β-gallium(III) oxide, defect pair of a Mg-for-Ga substitution and a Mg-for-Ga substitution, charge 0, spin 1, on the Ga site with 4 O at a mean 1.84 Å and the Ga site with 6 O at a mean 2.00 Å, about C1 symmetry
functional: r²SCAN on HSE06 geometries
total spin population on the Ga atoms: -0.04 electrons
total spin population on the Mg atoms: -0.01 electrons
total spin population on the O atoms: 2.05 electrons